Calculated properties

amorphous Ga-Zn oxide (Ga:Zn = 1:1), O atom (bonded to 2 Ga and 1 Zn; 3.44 Å from the defect) at an O vacancy (charge 0; the missing O was bonded to 1 Ga and 2 Zn; nearest metals Ga at 1.4 Å, Zn at 1.6 Å, Zn at 2.2 Å, Ga at 3.1 Å and Ga at 3.5 Å) by HSE06 on r2SCAN geometries (remark: such values missed their lab check; a learned potential made the glass) → quadrupole coupling C_Q of ¹⁷O 5.27 MHz
diamond cubic Si, substitutional Nb impurity, charge 0, spin 1/2, about D2d symmetry, nucleus: Si with 4 Si at 2.35 to 2.36 Å, 7.7 Å from the atom with the most spin, mean of 8 alike by DFT-HSE06 → net spin on the atom (in its Voronoi cell) 0.000 electrons
O vacancy near an interface of the HfO2/SiO2/Si(001) stack, bottom Si(001)/a-SiO2 interface #4, 1.3 Å into the a-SiO2, site bonded to 2 Si by DFT-r2SCAN (remark: one site in one model; one charge is only metastable; the same calculation in HSE06 missed its lab check) → transition level above valence band of Si (+2/+1) -0.07 eV, transition level above valence band of Si (+2/0) -0.69 eV, transition level above valence band of Si (+1/0) -1.30 eV
amorphous In-Ga-Zn oxide (In:Ga:Zn = 5:1:3), Ga atom (bonded to 5 O; 4.00 Å from the defect) at an O vacancy (charge 0; the missing O was bonded to 1 Ga and 2 Zn; nearest metals Ga at 1.6 Å, Zn at 1.7 Å, Zn at 1.7 Å, Zn at 3.0 Å and Zn at 3.2 Å) by DFT-r2SCAN (remark: such values missed their lab check; a learned potential made the glass) → quadrupole coupling C_Q of ⁷¹Ga -22.6 MHz, field-gradient asymmetry η 0.42
lutetium-doped AlN, rocksalt phase, doping level 33.3% of cation sites, 0 GPa, Al32Lu16N48 quasirandom supercell, single configuration by r2SCAN+rVV10 (remark: this method missed its lab check) → energy relative to the wurtzite phase 252.5 meV per formula unit
amorphous SiO2 surface bearing 4.1 OH groups per nm², reaction O-H* + Mo(NtBu)2(NMe2)2 → O-Mo(NtBu)(NHtBu)(NMe2)2* (Mo(NtBu)2(NMe2)2 = bis(tert-butylimido)bis(dimethylamido)molybdenum), simulation cell cross-section 1.45 nm² by ωB97M-V//r2SCAN+rVV10 (remark: r2SCAN+rVV10 missed its lab check on barriers; a lower path may exist; one patch of a glass that a learned potential made; the adsorbed and transition states count from slightly different forms of the surface; the reference surface relaxed to a lower form; the slab has a lower form) → activation barrier (from the adsorbed state) 0.16 eV
pseudomorphic Co_2ML/Rh(111) surface by r2SCAN+rVV10 (remark: the added element's arrangement is assumed) → work function 4.4 eV
short-circuited Cr(111)/Hf0.5Zr0.5O2(111)/Cr(111) capacitor with the film in the ferroelectric Pca2_1 phase, 6 cation monolayers, no alloy disorder, single-domain state, abrupt contacts to bcc Cr strained onto the film, P defined relative to centrosymmetric cubic fluorite by spin-polarized r2SCAN+rVV10 on geometries relaxed without spin (remark: the same calculation in r2SCAN+rVV10 missed its lab check; the electrode is strained by up to 6.0%; sensitive to spin; includes any change in the interface's bonding) → change in the electron barrier on polarization switching (pointing away from the electrode minus toward it) -0.54 eV
reaction Al(CH3CH(CH2)CH3)(iPr-amd)* → Al(iPr-amd)* + CH3CH(CH2)CH3* on Al/Co-terminated CoAl(110), iPr-amd: N,N'-diisopropylacetamidinate by harmonic transition-state theory on r2SCAN+rVV10//rev-vdW-DF2 (remark: the same calculation in rev-vdW-DF2 missed its lab check on barriers; the slab's lower magnetic state isn't used) → log10 of the forward rate constant in s⁻¹ (200 °C) 13.0, log10 of the forward rate constant in s⁻¹ (300 °C) 13.1, log10 of the forward rate constant in s⁻¹ (400 °C) 13.1, log10 of the backward rate constant in s⁻¹ (300 °C, per site at unit coverages) 5.9
amorphous Ga-Zn-O with Ga:Zn = 1:2, Ga atom (neighbours O at 1.82, 1.84, 1.87 and 1.88 Å; nearest metal Zn at 2.85 Å), defect-free, melt-quenched sample 2 by HSE06 ΔSCF on r2SCAN geometries (remark: not checked against measurements; a learned potential made the glass) → core-level Ga 2p binding-energy shift (relative to its element's mean in the defect-free film) -0.36 eV
amorphous Ga-Zn-O with Ga:Zn = 1:5, Zn atom (bonded to 4 O; 3.74 Å from the defect) at interstitial H (charge -1; as a hydroxyl; nearest metals Zn at 2.4 Å, Zn at 2.4 Å, Zn at 2.6 Å, Zn at 2.6 Å and Zn at 2.7 Å) by DFT-r2SCAN (remark: not checked against measurements; a learned potential made the glass; metals trap two of the electrons, and in HSE06 such forms are almost never as stable as charge +1; includes a lasting rearrangement of the glass; without the cell's charged background, about 0.2 eV higher per unit of positive charge; with the core hole its sign may differ) → initial-state Zn 1s binding-energy shift (relative to its element's mean in the defect-free film) 0.08 eV, initial-state Zn 1s binding-energy shift (relative to the same atom without the defect) 0.20 eV
wurtzite AlN with Y on 4.17% of the cation sites, stress-free, one quasi-random Al46Y2N48 cell, single domain by DFT-PBEsol (remark: the same calculation in r2SCAN+rVV10 missed its lab check) → piezoelectric constant d33 7.2 pm/V, piezoelectric constant d31 -3.0 pm/V, piezoelectric constant d15 -3.6 pm/V, piezoelectric constant d33,f of a clamped film (along c) 5.12 pm/V
diffusion of the interstitial O along the Σ3 (111)[1-10] symmetric tilt grain boundary in CsCl-type RuAl by DFT-r2SCAN (remark: not checked against measurements) → migration barrier (along [1-10]) 1.29 eV, migration barrier (along [11-2]) 1.29 eV, migration barrier in the easiest direction minus the bulk's -0.31 eV, migration barrier in the easiest direction minus the bulk's, plus the segregation energy -0.92 eV
fcc Cu Σ9 (221)[1-10] symmetrical tilt grain boundary with Mo impurity, 1 solute atom per 0.77 nm² by DFT-PBEsol (remark: the same calculation in r2SCAN missed its lab check) → segregation energy from a substitutional site in bulk Cu (negative if bound) (most stable site) -0.20 eV
the reaction CHC* → CH* + C* on Ru(0001) precovered with 3.9 O per nm², 1.02 nm² cell by rev-vdW-DF2 (remark: not checked against measurements) → reaction energy (each species adsorbed separately) 0.27 eV
bare (110) face of molybdenum, reaction MoO2Br2 → MoO2Br* + Br* at a full inhibitor layer of bis(dimethylamino)dimethylsilane (bound by SiMe2(NMe2)2 → SiC6H17N2* + ½ H2; 2.0 per nm²), simulation cell cross-section 1.54 nm² by rev-vdW-DF2//r2SCAN+rVV10 (remark: not checked against measurements; from a constrained structure, not a true saddle; the inhibitors move aside, over an unknown barrier; the top may be a constrained point on the way into the layer) → transition-state energy (relative to the separated reactants) -0.90 eV
the reaction Rh(Cp)* + H* → Rh* + CpH* on Al/Rh-terminated RhAl(110) by optB88-vdW//rev-vdW-DF2 (remark: this method puts whole depositions too far uphill) → reaction energy (each species adsorbed separately) 0.81 eV
monoclinic HfO2 [P21/c], As on Hf's site, net spin 0 μB at charge +1 and 1 μB at charge 0 by DFT-r2SCAN (remark: one charge is never the lowest (negative U); such values missed their lab check) → relaxation energy (charge +1, from the geometry of charge 0) 1.71 eV, Huang Rhys factor (charge +1, from the geometry of charge 0) 44, effective phonon energy (charge +1, along the +1/0 configuration coordinate) 35 meV, relaxation energy (charge 0, from the geometry of charge +1) 2.05 eV, Huang Rhys factor (charge 0, from the geometry of charge +1) 71, effective phonon energy (charge 0, along the +1/0 configuration coordinate) 26 meV
2H-WS2 (space group P63/mmc) with Ta replacing 3.12% of the W atoms (5.7×10²⁰ cm⁻³), bulk layered host at its undoped r2SCAN+rVV10 lattice constants, regularly spaced neutral dopants, without spin-orbit effects by LAK on r2SCAN+rVV10 geometries (remark: the same calculation in HSE06 missed its lab check) → calculated change in the band gap (undoped host with as many holes in jellium) 0.003 eV, optical effective mass (undoped host with as many holes in jellium) 0.744 m_e, unscreened plasma energy (undoped host with as many holes in jellium) 1.03 eV
β-Si3N4(0001) surface with 6.0 NH2 and 6.0 NH groups per nm², etch step (*N)2(*NH)Si(NH2) + HF(g) → (*N)2(*NH)SiF + NH3(g) (HF replacing NH2, with a neighbouring group of the surface as the proton's relay), 1.50 nm^2 surface supercell by ωB97M-V//r2SCAN+rVV10 (remark: r2SCAN+rVV10 missed its lab check on barriers; a higher saddle may lie on the way; the saddle covers only a later part of the step) → activation barrier (from the adsorbed state) 1.65 eV, transition-state energy (relative to the separated reactants) 0.97 eV
amorphous In-Ga-Zn-O (In:Ga:Zn = 1:1:2), O atom (bonded to 1 In and 3 Zn; 3.96 Å from the defect) at interstitial H (charge -1; as a hydroxyl; nearest metals Ga at 2.5 Å, In at 2.7 Å, Ga at 2.8 Å, In at 3.0 Å and Zn at 3.1 Å) by LAK on r2SCAN geometries (remark: such values missed their lab check; a learned potential made the glass; the structure isn't a minimum in HSE06; metals trap two of the electrons, and in HSE06 such forms are almost never as stable as charge +1; includes a lasting rearrangement of the glass) → quadrupole coupling C_Q of ¹⁷O 0.66 MHz
wurtzite GaN, Ir substituting for Ga, total magnetic moment 2 μB for q = 0 and 3 μB for q = -1 by r2SCAN + one-dimensional multiphonon theory with HSE06 coupling (remark: such values missed their lab check badly, and real capture can be far faster) → direct multiphonon capture cross-section at 300 K (electron capture at charge 0) 5.2e-16 cm²
zinc-blende GaAs [F-43m], N on As's site next to a vacancy of As, charge -1, C1 symmetry, local vibrational mode: the 2nd highest of 3 by RPBE at r2SCAN's lattice → harmonic wavenumber (64-site cell, one k-point) 442 cm-1
gas-phase dissociation SnF4(PMe3) → SnF3(PMe3) + F by PBE0-D3(BJ)//ωB97X-D3(BJ) (remark: not checked against measurements) → bond dissociation energy at 0 K 4.73 eV
a free-standing (110) film of 8 cation layers cut from polar orthorhombic (Pca21) ZrO2, polar axis c, with 3 HCl taken up on each face per 37 Å² cell by r2SCAN+rVV10 (remark: not checked against measurements) → polar displacement in the film's middle as a share of the bulk's (along the bulk's direction) 89 %, polar displacement of the cations relative to the anions in the film's middle (in-plane magnitude) 0.256 Å, polar displacement of the cations relative to the anions in the film's middle (out-of-plane magnitude) 0.000 Å
(0001)-oriented wurtzite-phase ZnO, surface-hydroxylated to 5.6 bridging OH groups/nm², C atom (in CH3O3S; bonded to 3 H and S) of the adsorbed product of the step OH* + MeSO3H → O3SMe* + H2O, θ = 0.92 nm⁻² by HSE06 ΔSCF on r2SCAN+rVV10 geometries (remark: its lab check passed, but had no case like this; the slab has an unscreened polarization field; the slab's own field lowers the top's lines by roughly 0.2 eV against the substrate's; the product may have lower forms) → core-level C 1s binding energy (from the vacuum level of the adsorbate-free surface, calibrated to one measured line) 290.14 eV
monoclinic P21/c phase of HfO2 with 3.12 cat.% Si and an uncompensated O-vacancy site fraction of 1.56%, 0 GPa, Hf31SiO63 quasirandom supercell, single configuration by DFT-r2SCAN (remark: not checked against measurements) → mean static permittivity (at fixed strain) 17.8, mean optical permittivity 4.64, lowest principal static permittivity (at fixed strain) 14.6, middle principal static permittivity (at fixed strain) 18.0, highest principal static permittivity (at fixed strain) 20.9
dissociative ionization of gaseous H2CS into CH2 + S⁺ + 2 e⁻ by electron impact by r2SCAN-D4//ωB97X-D3(BJ) (remark: not checked against measurements) → thermochemical threshold energy at 0 K 15.70 eV
4H-SiC, N–O complex (N_C–O_C), 4H polytype, charge 0, spin 1/2, on the hexagonal site of C and the quasi-cubic site of C, about Cs symmetry, nucleus: C with 4 Si at 1.86 to 1.89 Å, 4.46 Å from the atom with the most spin, mean of 2 alike by DD-PBE0 on HSE06 geometries (remark: this charge is never the stable one) → isotropic ¹³C hyperfine coupling a 16.3 MHz, axial ¹³C hyperfine coupling b (A∥ = a + 2b) 0.70 MHz, net spin on the atom (in its Voronoi cell) 0.010 electrons
[Ga(HO2)3(H2O)2] species in an aqueous medium, trigonal bipyramidal, singlet, ligand bound by 3 O, protonated at O ×3; ligand, in any protonation state: peroxide by B3LYP-D4/C-PCM with no outer waters → bond length from Ga to the ligand's O 1.898 Å, shortest bond length from Ga to water 2.053 Å, longest bond length from Ga to water 2.067 Å
amorphous Al2O3 with 7.2 OH per nm², benzaldehyde adsorbed, 1.11 nm² cell, gas at 10 Pa by transition-state theory on optB88-vdW//r2SCAN+rVV10 (remark: not checked against measurements; one patch of a glass that a learned potential made; the slab has a lower form) → log10 of the equilibrium fractional coverage by the intact molecule, ignoring reactions (250 °C) -2.1
one Mo atom filling a single Ti vacancy 4.0 Å beneath the Al-terminated (110) facet of Al3Ti by RPBE on rescaled rev-vdW-DF2 geometries (remark: the same calculation in rev-vdW-DF2 missed its lab check on pure metals) → substitution energy (Mo taken from solid Mo, Ti returned to solid Ti) 0.13 eV